Calculated properties

| Crystal | Symmetry | Method | Remark | ΔE_mix vs. Pmn21 MgZnO2 and Pmn21 MgCuO2 [meV atom⁻¹] |
|---|---|---|---|---|
| Mg2ZnCuO4 | Pm | r2SCAN meta-GGA | doubtful: the cell and its end members may not have kept one structure | 79.68 |